BeSi$_{2}$As$_{2}$ (I4$_{1}$/amd, No. 141)
functional: PET-OMAD, quasi-harmonic to first order (on a structure that the potential relaxed and DFT didn't)
direction-averaged linear CTE at 300 K (MLIP): 5.8 ×10⁻⁶ K⁻¹
average linear CTE (300–1000 K, MLIP): 7.3 ×10⁻⁶ K⁻¹
Grüneisen parameter γ at 300 K (MLIP): 0.77
axial thermal expansivity along a at T = 300 K using a machine-learned force field: 1.0 ×10⁻⁶ K⁻¹
linear thermal expansivity parallel to b at T = 300 K (machine-learned force field): 1.0 ×10⁻⁶ K⁻¹
linear thermal expansion coefficient α$_{c}$ at 300 K calculated with a machine learning interatomic potential: 15.5 ×10⁻⁶ K⁻¹

lithium molybdenum fluoride (Li$_{3}$MoF$_{6}$) (R3, No. 146)
functional: a learned potential, quasi-harmonic to first order, on a structure that the potential relaxed and DFT didn't
direction-averaged linear CTE at 300 K (MLIP): 29.7 ×10⁻⁶ K⁻¹
Grüneisen parameter γ at 300 K (MLIP): 1.55
thermal pressure coefficient at 300 K from a machine-learning potential: 5.07 MPa/K
axial thermal expansivity along a at T = 300 K using a machine-learned force field: 28.0 ×10⁻⁶ K⁻¹
linear thermal expansivity parallel to b at T = 300 K (machine-learned force field): 28.0 ×10⁻⁶ K⁻¹
linear thermal expansion coefficient α$_{c}$ at 300 K calculated with a machine learning interatomic potential: 33.2 ×10⁻⁶ K⁻¹

DyHg intermetallic (Pm-3m, No. 221)
functional: PET-OMat, quasi-harmonic to first order, on a structure that the potential relaxed and DFT didn't
direction-averaged linear CTE at 300 K (MLIP): 15.7 ×10⁻⁶ K⁻¹
average linear CTE (300–1000 K, MLIP): 15.8 ×10⁻⁶ K⁻¹
Grüneisen parameter γ at 300 K (MLIP): 1.87
thermal pressure coefficient at 300 K from a machine-learning potential: 2.97 MPa/K
axial thermal expansivity along a at T = 300 K using a machine-learned force field: 15.7 ×10⁻⁶ K⁻¹
linear thermal expansivity parallel to b at T = 300 K (machine-learned force field): 15.7 ×10⁻⁶ K⁻¹

praseodymium osmium carbide (PrOsC$_{2}$) (Amm2, No. 38)
functional: PET-OMat, quasi-harmonic to first order (on a structure that the potential relaxed and DFT didn't)
direction-averaged linear CTE at 300 K (MLIP): 0.4 ×10⁻⁶ K⁻¹
average linear CTE (300–1000 K, MLIP): 0.6 ×10⁻⁶ K⁻¹
Grüneisen parameter γ at 300 K (MLIP): 0.06
axial thermal expansivity along a at T = 300 K using a machine-learned force field: 4.5 ×10⁻⁶ K⁻¹
linear thermal expansivity parallel to b at T = 300 K (machine-learned force field): -12.1 ×10⁻⁶ K⁻¹
linear thermal expansion coefficient α$_{c}$ at 300 K calculated with a machine learning interatomic potential: 8.7 ×10⁻⁶ K⁻¹

Dy3Hg3Sn2 (Cmcm)
functional: a learned potential, quasi-harmonic to first order, on a structure that the potential relaxed and DFT didn't
direction-averaged linear CTE at 300 K (MLIP): 15.0 ×10⁻⁶ K⁻¹
Grüneisen parameter γ at 300 K (MLIP): 1.89
thermal pressure coefficient at 300 K from a machine-learning potential: 3.14 MPa/K
axial thermal expansivity along a at T = 300 K using a machine-learned force field: 20.1 ×10⁻⁶ K⁻¹
linear thermal expansivity parallel to b at T = 300 K (machine-learned force field): 11.6 ×10⁻⁶ K⁻¹
linear thermal expansion coefficient α$_{c}$ at 300 K calculated with a machine learning interatomic potential: 13.1 ×10⁻⁶ K⁻¹

Li3FeO4 (Cmmm)
functional: a learned potential, quasi-harmonic to first order, on a structure that the potential relaxed and DFT didn't
direction-averaged linear CTE at 300 K (MLIP): 20.3 ×10⁻⁶ K⁻¹
Grüneisen parameter γ at 300 K (MLIP): 1.67
thermal pressure coefficient at 300 K from a machine-learning potential: 6.31 MPa/K
axial thermal expansivity along a at T = 300 K using a machine-learned force field: 29.1 ×10⁻⁶ K⁻¹
linear thermal expansivity parallel to b at T = 300 K (machine-learned force field): 16.5 ×10⁻⁶ K⁻¹
linear thermal expansion coefficient α$_{c}$ at 300 K calculated with a machine learning interatomic potential: 15.3 ×10⁻⁶ K⁻¹

praseodymium silver antimonide (PrAgSb$_{2}$) (P4/nmm, No. 129)
functional: a learned potential, quasi-harmonic to first order, on a structure that the potential relaxed and DFT didn't
direction-averaged linear CTE at 300 K (MLIP): 13.1 ×10⁻⁶ K⁻¹
average linear CTE (300–1000 K, MLIP): 13.4 ×10⁻⁶ K⁻¹
Grüneisen parameter γ at 300 K (MLIP): 1.74
thermal pressure coefficient at 300 K from a machine-learning potential: 2.82 MPa/K
axial thermal expansivity along a at T = 300 K using a machine-learned force field: 15.5 ×10⁻⁶ K⁻¹
linear thermal expansivity parallel to b at T = 300 K (machine-learned force field): 15.5 ×10⁻⁶ K⁻¹

Co3IrAs4 (Pm)
functional: a learned potential, quasi-harmonic to first order, on a structure that the potential relaxed and DFT didn't
direction-averaged linear CTE at 300 K (MLIP): 11.3 ×10⁻⁶ K⁻¹
average linear CTE (300–1000 K, MLIP): 11.9 ×10⁻⁶ K⁻¹
Grüneisen parameter γ at 300 K (MLIP): 1.95
thermal pressure coefficient at 300 K from a machine-learning potential: 5.41 MPa/K

cesium potassium magnesium fluoride (CsKMg$_{2}$F$_{6}$) (Fm-3m, No. 225)
functional: a learned potential, quasi-harmonic to first order, on a structure that the potential relaxed and DFT didn't
direction-averaged linear CTE at 300 K (MLIP): 18.7 ×10⁻⁶ K⁻¹
Grüneisen parameter γ at 300 K (MLIP): 1.57
thermal pressure coefficient at 300 K from a machine-learning potential: 4.18 MPa/K
axial thermal expansivity along a at T = 300 K using a machine-learned force field: 18.7 ×10⁻⁶ K⁻¹
linear thermal expansivity parallel to b at T = 300 K (machine-learned force field): 18.7 ×10⁻⁶ K⁻¹
linear thermal expansion coefficient α$_{c}$ at 300 K calculated with a machine learning interatomic potential: 18.7 ×10⁻⁶ K⁻¹

niobium gallium boride (Nb$_{5}$Ga$_{3}$B) (P6$_{3}$/mcm, No. 193)
functional: a learned potential, quasi-harmonic to first order, on a structure that the potential relaxed and DFT didn't
direction-averaged linear CTE at 300 K (MLIP): 6.9 ×10⁻⁶ K⁻¹
average linear CTE (300–1000 K, MLIP): 7.4 ×10⁻⁶ K⁻¹
Grüneisen parameter γ at 300 K (MLIP): 1.55
thermal pressure coefficient at 300 K from a machine-learning potential: 3.70 MPa/K
axial thermal expansivity along a at T = 300 K using a machine-learned force field: 6.9 ×10⁻⁶ K⁻¹
linear thermal expansivity parallel to b at T = 300 K (machine-learned force field): 6.9 ×10⁻⁶ K⁻¹

BaLa2O4 (Fd-3m)
functional: a learned potential, quasi-harmonic to first order, on a structure that the potential relaxed and DFT didn't
direction-averaged linear CTE at 300 K (MLIP): 6.4 ×10⁻⁶ K⁻¹
average linear CTE (300–1000 K, MLIP): 7.2 ×10⁻⁶ K⁻¹
Grüneisen parameter γ at 300 K (MLIP): 1.02
thermal pressure coefficient at 300 K from a machine-learning potential: 1.81 MPa/K
axial thermal expansivity along a at T = 300 K using a machine-learned force field: 6.4 ×10⁻⁶ K⁻¹
linear thermal expansivity parallel to b at T = 300 K (machine-learned force field): 6.4 ×10⁻⁶ K⁻¹

magnesium niobium sulfide (MgNb$_{2}$S$_{4}$) (Pm, No. 6)
functional: PET-OMAD, quasi-harmonic to first order (on a structure that the potential relaxed and DFT didn't)
direction-averaged linear CTE at 300 K (MLIP): 10.5 ×10⁻⁶ K⁻¹
average linear CTE (300–1000 K, MLIP): 11.6 ×10⁻⁶ K⁻¹
Grüneisen parameter γ at 300 K (MLIP): 1.25

Gd$_{3}$TiBi$_{5}$ intermetallic (P6$_{3}$/mcm, No. 193)
functional: a learned potential, quasi-harmonic to first order, on a structure that the potential relaxed and DFT didn't
direction-averaged linear CTE at 300 K (MLIP): 14.7 ×10⁻⁶ K⁻¹
average linear CTE (300–1000 K, MLIP): 14.9 ×10⁻⁶ K⁻¹
Grüneisen parameter γ at 300 K (MLIP): 1.95
thermal pressure coefficient at 300 K from a machine-learning potential: 2.95 MPa/K
axial thermal expansivity along a at T = 300 K using a machine-learned force field: 13.4 ×10⁻⁶ K⁻¹
linear thermal expansivity parallel to b at T = 300 K (machine-learned force field): 13.4 ×10⁻⁶ K⁻¹

nickel manganese oxide (Ni$_{3}$MnO$_{4}$) (R-3m, No. 166)
functional: PET-OMat, quasi-harmonic to first order (on a structure that the potential relaxed and DFT didn't)
direction-averaged linear CTE at 300 K (MLIP): 11.2 ×10⁻⁶ K⁻¹
average linear CTE (300–1000 K, MLIP): 12.7 ×10⁻⁶ K⁻¹
Grüneisen parameter γ at 300 K (MLIP): 1.63
axial thermal expansivity along a at T = 300 K using a machine-learned force field: 9.0 ×10⁻⁶ K⁻¹
linear thermal expansivity parallel to b at T = 300 K (machine-learned force field): 9.0 ×10⁻⁶ K⁻¹
linear thermal expansion coefficient α$_{c}$ at 300 K calculated with a machine learning interatomic potential: 15.7 ×10⁻⁶ K⁻¹

Nd$_{4}$ON$_{3}$ (Pm-3m, No. 221)
functional: a learned potential, quasi-harmonic to first order, on a structure that the potential relaxed and DFT didn't
direction-averaged linear CTE at 300 K (MLIP): 8.3 ×10⁻⁶ K⁻¹
average linear CTE (300–1000 K, MLIP): 9.1 ×10⁻⁶ K⁻¹
Grüneisen parameter γ at 300 K (MLIP): 1.65
thermal pressure coefficient at 300 K from a machine-learning potential: 3.73 MPa/K
axial thermal expansivity along a at T = 300 K using a machine-learned force field: 8.3 ×10⁻⁶ K⁻¹
linear thermal expansivity parallel to b at T = 300 K (machine-learned force field): 8.3 ×10⁻⁶ K⁻¹

hafnium silicide (Hf$_{3}$Si$_{2}$) (P4/mbm, No. 127)
functional: PET-OMAD, quasi-harmonic to first order (on a structure that the potential relaxed and DFT didn't)
direction-averaged linear CTE at 300 K (MLIP): 9.9 ×10⁻⁶ K⁻¹
Grüneisen parameter γ at 300 K (MLIP): 1.75
axial thermal expansivity along a at T = 300 K using a machine-learned force field: 5.4 ×10⁻⁶ K⁻¹
linear thermal expansivity parallel to b at T = 300 K (machine-learned force field): 5.4 ×10⁻⁶ K⁻¹
linear thermal expansion coefficient α$_{c}$ at 300 K calculated with a machine learning interatomic potential: 18.9 ×10⁻⁶ K⁻¹